First-principles data

Task: estimate the HSE result for monoclinic intermetallic Ca3Pd4Sn2 in #12 (remark: doubtful: it includes the strain energy of another functional's geometry).
Answer: heat of formation -0.87 eV atom⁻¹

Q: What does GGA-PBEsol give for monoclinic AsO8SbSrZr in #8?
A: The heat of formation is -2.13 eV atom⁻¹.

Q: What does OFR2 give for tetragonal intermetallic Mg2NbPd3 in #123 (remark: doubtful: it includes the strain energy of another functional's geometry)?
A: The heat of formation is -0.54 eV atom⁻¹.

Task: estimate the SevenNet-l3i5 (machine-learned potential) result for trigonal N2OTi6 in #162.
Answer: heat of formation -1.43 eV atom⁻¹